Simulation summary

GGA-PBEsol run on monoclinic CuAgAu2In2Al2Te8 (space group No. 5) finished: max. Γ phonon freq. (computed cell) = 313.0 cm⁻¹, energy of mixing ΔE_mix (reference states: CuAuInAlTe4 and AgAuInAlTe4, both in space group I-4) = 2.458 meV/atom
GGA-PBEsol run on tetragonal intermetallic FeCoPdNi (space group No. 99), neutral vacant nickel site, simulation box of 32 atoms finished: average displacement of first-nearest-neighbor atoms away from the defect site = -0.034 Å, maximum host-atom displacement Δr_max = 0.101 Å
MS-B86bl run on TiIr5 (space group Cmmm), neutral Ir vacancy (site 3 of 3), 36-atom cell, Ir-rich (remark: doubtful: it includes the strain energy of another functional's geometry) finished: energy of formation = 2.80 eV
HISS run on BaIn3Bi (space group I4mm), (100) surface, 9.8 Å film (remark: doubtful: the cells may differ in a second way, such as a distortion that only some of them made, so their differences needn't come from the stated change) finished: workfunction = 3.76 eV
r²SCAN run on hexagonal intermetallic Co2PdNi (11-20) surface (space group No. 187), slab thickness = 3.8 Å finished: density of states N(E) averaged over approximately EF ± 0.2 eV = 0.907 states/eV per atom, DOS spin polarization near EF = -68.76 %, max. atomic spin moment ms = 2.197 μB
GGA-PBEsol run on orthorhombic intermetallic NbWIr2 (space group No. 47), neutral vacant tungsten site, simulation box of 32 atoms finished: density of states N(E) averaged over approximately EF ± 0.4 eV = 0.752 states/eV per atom
M06-SX run on orthorhombic Mg3SiO (space group No. 74) finished: calculated electronic band gap = 0.00 eV
r2SCAN+D3(BJ)-ATM run on hexagonal SrAl2As2 (strontium aluminum arsenide) (space group No. 194) finished: E_f = -0.82 eV atom⁻¹
LDA run on beta-H2CoO2, 2D sheet, 1L finished: net magnetic moment μ = 0.60 μB per atom
GFN1-xTB (tight binding) run on Si2CGe (space group Pmc21), neutral Si vacancy (site 4 of 4), 32-atom cell finished: density of states N(E) averaged over approximately EF ± 0.4 eV = 0.292 states/eV per atom
SOGGA run on rhombohedral strontium hexafluorotitanate (SrTiF6) (space group No. 166) (remark: doubtful) finished: hole effective mass (harmonic mean over directions) = 2.921 m_e
HSE run on monoclinic MgCdZn4O6 (magnesium cadmium zinc oxide) (space group No. 6), indium-on-magnesium substitution, 1 of 4 replaced finished: calculated largest eigenvalue gap in the neighborhood of the Fermi level = 1.813 eV, calculated ε(lowest unoccupied) − ε(highest occupied) = 0.000 eV
PBEsol+SOC run on Fe3Ni (space group Pm-3n), Pt substituting for Ni, 25% Pt finished: density of states N(E) averaged over approximately EF ± 0.4 eV = 0.959 states/eV per atom, M_tot per cell = 34.1 μB, max. atomic spin moment ms = 2.620 μB, maximum magnitude of the site-projected orbital moment = 0.080 μB
GGA-PBEsol run on tetragonal Rb3IrO4 (rubidium iridium oxide) (space group No. 139), rhodium-on-iridium substitution, 1 of 4 replaced finished: density of states N(E) averaged over approximately EF ± 0.4 eV = 0.409 states/eV per atom, DOS spin polarization near EF = 85.88 %, M_tot per cell = 8 μB, max. atomic spin moment ms = 0.989 μB
r²SCAN run on tetragonal PbSn4STe4 (space group No. 139) finished: cell length a = 4.443 Å, c lattice constant = 31.75 Å, mass density = 6.489 g/cm³, average distance from each atom to its closest neighbor = 3.088 Å, mean bond length at the S site for 6-fold coordination = 3.079 Å
HSE run on orthorhombic ordered MgS0.2Se0.8 (010) surface (space group No. 71), slab thickness = 5.4 Å finished: ionization potential = 6.00 eV